Formula  Symmetry  System  Method  Remark  Highest optical phonon frequency at Γ [cm⁻¹]
AgZnZr  P-6m2  -  r2SCAN meta-GGA  without LO-TO splitting  189
IrAuIn2  Fm-3m  -  DFT (PBEsol)  without LO-TO splitting  146
CsKLi2Se4Zr  P2  -  DFT (PBEsol)  without LO-TO splitting  410
W  Pm-3n  biaxially strained by +1.5% in the (001) plane, cell otherwise fixed  HSE06 hybrid DFT  without LO-TO splitting  241
HfZr3P2  I4mm  -  DFT (PBEsol)  without LO-TO splitting  343
B2BaO6Y  R-3  -  WC  without LO-TO splitting  1246
Rb2PdF2Br2  Pmm2  on the lattice of Rb2PdF2Cl2  DFT (PBEsol)  without LO-TO splitting  430
Al3Au2Zn  P4/mmm  -  PET-OMAD-S (machine-learned potential)  without LO-TO splitting  338
Br6CdCsY  P312  -  DFT (PBEsol)  without LO-TO splitting  203
H6IrKPb  P3m1  -  PET-OMAD-S (machine-learned potential)  without LO-TO splitting  2013
BaOSeZn  P3m1  -  DFT (PBEsol)  without LO-TO splitting  517
BrHOTh  R-3m  constrained to the ThOHCl lattice  rVV10  without LO-TO splitting  1283
C4NbTi3  R-3m  -  HSE06 hybrid DFT  without LO-TO splitting  754
H2SSeY2  P-3m1  -  r2SCAN meta-GGA  without LO-TO splitting  1140
As4SSeTe4  P2/m  -  rVV10  without LO-TO splitting  209
F6TlV  R-3m  -  DFT-LDA  without LO-TO splitting  665
InO4Sb  F-43m  -  vdW-DF2  without LO-TO splitting  820
IrLa2Ni  R3m  -  HSE06+D3(BJ)  without LO-TO splitting  285
NbW3  Immm  -  HISS  without LO-TO splitting  279
ordered InP0.25Sb0.75  R3m  (0001) biaxial strain, ε = -3%  PET-OMAD-S (machine-learned potential)  without LO-TO splitting  298
F6FeLa  Fm-3m  (110) biaxial strain, ε = -1.6%  CAM-B3LYP  without LO-TO splitting  636
AlGaIn2P4  Pm  uniaxial strain ∥ [010]: -3%  GFN1-xTB (tight binding)  without LO-TO splitting  384
CuRuZn  P4/nmm  constrained to the RuCuAl lattice  HSE06 hybrid DFT  without LO-TO splitting  300
spinel MgO4V2  Fd-3m  uniaxial strain ∥ [001]: -0.8%  DFT (PBEsol)  not the ground state; without LO-TO splitting  674